First-principles data

crystal, symmetry, case, method, density of states within about 0.4 eV of the Fermi level [states/eV per atom]
orthorhombic Zr5Ge3, Fmmm, "neutral H_i center, 32-atom host supercell", PBEsol, 0.843
triclinic Ta2Y2C3, P-1, "neutral Y_Ta center, 35-atom host supercell", r2SCAN, 0.378